First-principles data

[LDA] BaMgPd2In2 (P-3m1): calculated bandgap energy = 0.00 eV
[r2SCAN] Zn2Pt5Cu (I4/mmm), on the lattice of Mg2Pt5Cu: calculated bandgap energy = 0.00 eV
[HSE12] Be5Pt (F-43m), -2.4% biaxial strain in the (001) plane: calculated bandgap energy = 0.42 eV
[HSE06] LaAlSn2 (P-3m1): calculated bandgap energy = 0.00 eV